Computed values

[r2SCAN] V5Ru6Pd (Immm): shortest V–Ru distance = 2.51 Å, shortest Ru–Pd distance = 2.72 Å
[r2SCAN] orthorhombic SrAgGa (Pnma): shortest Ag–Ga distance = 2.76 Å, shortest Sr–Ag distance = 3.25 Å
[r2SCAN+U] triclinic Ca2CoAlO5 (P1): shortest Al–O distance = 1.73 Å, shortest Co–O distance = 1.86 Å, shortest Ca–O distance = 2.27 Å
[r2SCAN] Y3Au2Ga (P4/mmm): shortest Y–Au distance = 3.08 Å, shortest Y–Ga distance = 3.10 Å
[r2SCAN] orthorhombic Ti6CoZn5 (Immm): shortest Ti–Co distance = 2.62 Å, shortest Ti–Zn distance = 2.67 Å
[r2SCAN] trigonal YbTiSbO6 (P312): shortest Ti–O distance = 1.97 Å, shortest Sb–O distance = 1.98 Å, shortest Yb–O distance = 2.27 Å
[r2SCAN+U] cubic AcMn3Cr4O12 (Im-3): shortest Mn–O distance = 1.93 Å, shortest Cr–O distance = 1.99 Å, shortest Ac–O distance = 2.68 Å
[r2SCAN] monoclinic RbYP2O7 (P2_1/c): shortest P–O distance = 1.50 Å, shortest Y–O distance = 2.20 Å, shortest Rb–O distance = 2.94 Å